Task: estimate the HSE result for Nb on Zr's site next to Sc on Zr's site in monoclinic ZrO2 (space group P21/c) (charge +1, spin 1/2, about C1 symmetry, nucleus: Nb with 7 O at 1.87 to 2.32 Å, part of the defect, 4.27 Å from the atom with the most spin) (remark: transition-metal guests' couplings missed their lab check; a lower, rearranged state exists).
Answer: isotropic ⁹³Nb hyperfine coupling a 0.10 MHz and axial ⁹³Nb hyperfine coupling b (A∥ = a + 2b) -0.14 MHz